Computed values

When La3Mn4Si4 (I-43m, cubic) is calculated with r2SCAN, the formation energy is -0.53 eV per atom. We ran r2SCAN on Rh4ZnAl3 (I4/mmm, tetragonal) and found that its formation energy is -1.04 eV per atom. We ran r2SCAN on Sr2Rh2Ga3 (C2/m, monoclinic) and found that its formation energy is -0.66 eV per atom. When Cs3CrO4 (C2, monoclinic) is calculated with r²SCAN+U, the formation energy is -1.95 eV per atom. As measured, Cs3CrO4 (phase not stated) has a formation enthalpy of -1.9992 eV/atom. When Ag3In (Pmm2) is calculated with r2SCAN, the formation energy is -0.03 eV per atom. When EuAgScS3 (C2/m, monoclinic) is calculated with r2SCAN, the formation energy is -1.75 eV per atom. We ran r2SCAN on Fe2Rh3Pt4 (C2/m, monoclinic) and found that its formation energy is -0.19 eV per atom. We ran r²SCAN+U on AgMnVCl6 (P-31c, trigonal) and found that its formation energy is -1.34 eV per atom. When TiNb2B6 (P6/mmm) is calculated with r2SCAN, the formation energy is -0.89 eV per atom. We ran r²SCAN+rVV10 on BaPtAgSb2 (P4/nmm, tetragonal) and found that its formation energy is -0.80 eV per atom. We ran r2SCAN on La2FeNiSi4 (Amm2, orthorhombic) and found that its formation energy is -0.69 eV per atom. When Ti3NbC2 (R-3m) is calculated with r2SCAN, the formation energy is -0.67 eV per atom.